Calculated properties

| compound | space group | theory | remark | formation energy [eV atom⁻¹] |
|---|---|---|---|---|
| trigonal Ir2 Mn1 Sc2 Sn1 | P-3m1, No. 164 | PBEsol | - | -0.5 |
| monoclinic Cd2 Mg2 S1 Se5 Sn2 | Cm, No. 8 | r²SCAN+D3(BJ)-ATM | - | -0.8 |
| triclinic Br3 Hf2 I1 Se4 | P1, No. 1 | MACE-MPA-0+D3(BJ) (machine-learned potential) | - | -1.2 |
| tetragonal Au6 Ca1 Pd1 | I4/mmm, No. 139 | HSE06 | - | -0.3 |
| tetragonal Al1 Fe2 Si1 | P4/mmm, No. 123 | PBEsol | - | -0.6 |
| MgCdHg2Se4 | Pm | r2SCAN | - | -0.7 |
| KAgGa2S4 | I-42m | AM05 | - | -0.6 |
| cubic Ga6 O12 Sr4 Te1 | I-43m, No. 217 | PBEsol+D3(BJ) | doubtful: it includes the strain energy of another functional's geometry | -2.2 |
| trigonal In2 S1 Sn1 Te2 | P3m1, No. 156 | LDA | - | -0.3 |
| rhombohedral Ga1 In1 N4 Sc2 | R3m, No. 160 | vdW-DF3-opt1 | - | -1.1 |
| Cu3Sc2InO6 | C2/m | r2SCAN | - | -2.2 |
| orthorhombic ordered Ta1.5Nb2.5Pt | Amm2, No. 38 | LDA | doubtful: it includes the strain energy of another functional's geometry | -0.2 |
| tetragonal Cs1 Cu1 Na4 O2 Se1 | P4/mmm, No. 123 | LDA | - | -1.1 |
| trigonal Cd6 Se5 Te1 | P31m, No. 157 | PET-MAD-S 1.6 (machine-learned potential) | - | -0.7 |
| trigonal Al2 C2 Ca1 | P-3m1, No. 164 | RPA@r²SCAN | - | -0.4 |
| tetragonal Cu1 In1 Ru1 | P4/nmm, No. 129 | HSE06 | - | 0.0 |
| BaCuAs2 | R-3m | HSE06 | - | -0.4 |
| cubic ordered In0.75Al0.25Bi | P-43m, No. 215 | PET-OMat-S+D3(BJ) (machine-learned potential) | - | 0.1 |
| monoclinic As2 Ga2 In1 Sb1 | Cm, No. 8 | SG4 | - | -0.1 |
| MgScIrPb | F-43m | LDA | - | -0.4 |
| cubic Al1 Sc1 Y1 Zn1 | F-43m, No. 216 | OFR2 | - | -0.4 |
| trigonal Au2 Pt3 | P-3m1, No. 164 | r²SCAN+rVV10 | doubtful: it includes the strain energy of another functional's geometry | 0.1 |
| tetragonal As4 Be1 Mg1 Sn2 | I-42m, No. 121 | r²SCAN+SOC | - | -0.3 |
| rhombohedral C2 Zr3 | R3m, No. 160 | optB88-vdW | doubtful: it includes the strain energy of another functional's geometry | -0.8 |